At the DFT-PBE level, C substituting for N in GaN in Cmc21 (under +1.2% of biaxial strain in the (11-20) plane, 25% C) shows a calculated widest gap near the Fermi level of 1.031 eV and a calculated gap between filled and empty levels of 0.000 eV. When undoped GaN (P63mc) is measured, the band gap is 3.44 eV (direct).